Computed values

Q: What does DFT-r2SCAN give for a neutral Cu interstitial in Ga2AlBAs4 (Cm) (48-atom cell, from the pure elements)?
A: The formation energy is 1.9 eV.

Q: What does DFT-r2SCAN give for a Li-on-Mg substitution (LiMg) in Ba$_{2}$MgAg$_{2}$ (#127) (1/6 substitution)?
A: The length of lattice vector a is 8.548 Å, the lattice parameter c is 4.633 Å, the average distance from the impurity site to the 4 nearest atoms is 3.480 Å and the relative change in volume per atom is 0.317 %.